Computed values

## NaCuS [P4/nmm], +3% biaxial strain in the (001) plane
PBEsol results
remark: doubtful: the gap is so narrow that the bands may be inverted
harmonic mean of the directional hole effective masses: 0.257 m_0

## Ge3C [P3m1], at 4 GPa
PBE results
electronic density of states near the Fermi level (within about 0.2 eV): 0.115 states/eV per atom